Computed values

## Hf2Ta3VC6 (space group P3m1)
r2SCAN+SOC results
volume: 11.2 Å^3/atom

## In5As4Sb (space group R3m), at 1.5 GPa
r2SCAN meta-GGA results
volume: 29.0 Å^3/atom

## SiSn (space group P6_3mc), -1% biaxial strain in the (0001) plane
MACE-MPA-0 (machine-learned potential) results
volume: 27.0 Å^3/atom

## HfZrPd2Cu2Al2 (space group P-4m2)
r2SCAN meta-GGA results
volume: 15.7 Å^3/atom

## Mg2Zn2STe2Se (space group Pm)
GGA-PBEsol results
volume: 26.2 Å^3/atom

## Be2Zn3Se3Te2 (space group R3m)
MACE-MPA-0+D3(BJ) (machine-learned potential) results
volume: 22.5 Å^3/atom

## CsRb3Tl2In2Te4 (space group Pm)
GGA-PBEsol results
volume: 41.2 Å^3/atom

## Sr2PtH4 (space group I4/mmm), -1% biaxial strain in the (001) plane
GGA-PBEsol results
volume: 13.9 Å^3/atom

## Bi3AlO (space group Pm-3m)
TPSS results
volume: 24.0 Å^3/atom

## In5PSb4 (space group R3m), +1.5% biaxial strain in the (0001) plane
HISS results
volume: 33.2 Å^3/atom

## Ga3AlN4 (space group R3m), -0.8% uniaxial strain along [11-20]
GFN1-xTB (tight binding) results
volume: 12.7 Å^3/atom

## Ta6O (space group C2/m), +2.4% biaxial strain in the (001) plane
HSE06 hybrid DFT results
volume: 16.6 Å^3/atom